Calculated properties

According to r2SCAN with semicore states, an O atom (bonded to 1 In, 1 Ga and 1 Zn at 1.83 to 2.09 Å) in a-InGaZnO4 (low density, 4.75 g/cc) (defect-free, melt-quenched sample 8) (remark: such values missed their lab check; a learned potential made the glass) has a quadrupole coupling C_Q of ¹⁷O of -3.33 MHz.